Ta₄W₅ (#164) / PET-OMat-S (machine-learned potential) / bulk modulus K: 243 GPa